Computed values

## NaLaVO4 (space group P4/nmm), -0.75% uniaxial strain along [001]
optB88-vdW results
remark: not the ground state
magnetization M: 0.13 μB/atom

## Al2InBNP3 (space group Cm)
DFT (r2SCAN) results
remark: doubtful: the gap is so narrow that the bands may be inverted
me*: 0.12 m0

## LaScS3 (space group Cmcm), in the LaYS3 lattice
DD-RSH-CAM results
theoretical bandgap energy: 1.82 eV

## In2AlNP2 (space group P3m1)
DFT-PBEsol results
theoretical bandgap energy: 0.00 eV